DFT results

Q: What does r²SCAN+rVV10 give for the reaction HfCl4 → HfCl3* + Cl* at a full inhibitor layer of 1-hexene (bound by BuCHCH2 → C6H11* + ½ H2; 4.4 per nm²) on clean (0001) facet of Ru (A = 1.57 nm² per cell) (remark: the inhibitors move aside, over an unknown barrier)?
A: The q_Bader of the reacting Hf atom at the transition state is 2.15 e and the q_Bader of the reacting Cl atom at the transition state is -0.48 e.

Q: What does r²SCAN+rVV10 give for MoCl5 adsorbed on amorphous HfO2 slab terminated by 6.7 F per nm² (A = 1.19 nm² per cell) (remark: one patch of a glass that a learned potential made; the slab has a lower form)?
A: The closest Mo···F contact, Mo of the molecule to F of the surface is 2.06 angstrom, the closest Cl···Hf contact, Cl of the molecule to Hf of the surface is 2.75 angstrom, the adsorption-induced elongation of the molecule's longest-stretched Mo-Cl bond is 8 % and the total Bader charge of the adsorbed molecule is -0.01 e.

Q: What does r²SCAN+rVV10 give for tetrakis(dimethylamido)hafnium adsorbed on a full inhibitor layer of (dimethylamino)trimethylsilane (bound by SiMe3(NMe2) + H* → SiC3H9* + C2H7N; 2.3 per nm²) on hydroxylated rutile SnO2(110), with 4.7 terminal OH and 4.7 bridging OH per nm² (A = 1.29 nm² per cell) (remark: not checked against measurements; sensitive to the slab's thickness)?
A: The adsorption energy for molecular (undissociated) adsorption, negative if favorable is -0.59 eV.

Q: What does rev-vdW-DF2//r²SCAN+rVV10 give for dicarbonyl(cyclopentadienyl)(ethyl)ruthenium adsorbed on disordered RuO2 layer on Ru(0001), with 3.8 OH per nm² (a model of ruthenium's native oxide) (1.57 nm² cell) (remark: not checked against measurements; its electronic state is in doubt; one patch of a glass that a learned potential made)?
A: The adsorption energy for molecular (undissociated) adsorption, negative if favorable is -0.82 eV.

Task: estimate the transition-state theory on r²SCAN+rVV10 result for tricarbonyl(trimethylenemethane)ruthenium adsorbed on a full inhibitor layer of aniline (bound by aniline → aniline*; 1.3 per nm²), less one molecule per cell, on clean (111) facet of Ir (A = 1.59 nm² per cell) (remark: not checked against measurements; with estimated vibrations).
Answer: Arrhenius activation energy E_a,des for desorption of the intact molecule, T = 250 °C 3.48 eV, log10 of the pre-exponential for desorption of the adsorbed molecule without reaction, in s⁻¹, at 250 °C 18.9, log10 of the first-order rate constant for molecular desorption in s⁻¹ at 150 °C -22.6, log10 of the first-order rate constant for molecular desorption in s⁻¹ at 250 °C -14.6 and log10 of the first-order rate constant for molecular desorption in s⁻¹ at 350 °C -9.3

Q: What does RPBE//r²SCAN+rVV10 give for the reaction Ru(tmm)(CO)3 → C7H5O3Ru* + H* (by C-H scission; Ru(tmm)(CO)3 = tricarbonyl(trimethylenemethane)ruthenium) on clean (111) facet of Rh (A = 0.99 nm² per cell) (remark: not checked against measurements; its electronic state is in doubt; other bonds change too; r2SCAN+rVV10's magnetism here may be an artefact)?
A: The ΔE, separated reactants → adsorbed products, annealed surface is -0.93 eV.

Task: estimate the transition-state theory on rev-vdW-DF2//r²SCAN+rVV10 result for the reaction MoCl5 → MoCl4* + Cl* at a full inhibitor layer of benzenethiol (bound by PhSH → C6H5S* + ½ H2; 2.8 per nm²) on clean (100)-oriented TiN surface (1.78 nm² supercell, gas pressure 10 Pa) (remark: not checked against measurements; a lower path may exist; from a constrained structure, not a true saddle; the inhibitors move aside, over an unknown barrier; the rate leaves out the wait in a deeper state, so may be far too fast; the top may be a constrained point on the way into the layer; with estimated vibrations).
Answer: log10 of net reaction events per site per second at 250 °C, disregarding competing reactions -5.0, log10 of net reaction events per site per second at 400 °C, disregarding competing reactions -0.7 and log10 of net reaction events per site per second at 550 °C, disregarding competing reactions -0.5

Task: estimate the transition-state theory on optB88-vdW//r²SCAN+rVV10 result for the reaction [CHO2]* + Ru(tmm)(CO)3 → [CHO2]Ru(tmm)(CO)2* + CO (Ru(tmm)(CO)3 = tricarbonyl(trimethylenemethane)ruthenium) at a full inhibitor layer of HCOOH (bound by HCOOH → CHO2* + ½ H2; 6.7 per nm²) on bare Cu(111) (1.48 nm² cell, gas at 10 Pa) (remark: not checked against measurements; with estimated vibrations).
Answer: Arrhenius desorption energy E_des of the gaseous product, T = 250 °C 0.27 eV and log10 of the first-order rate constant for desorption of the gaseous product in s⁻¹ at 250 °C 11.9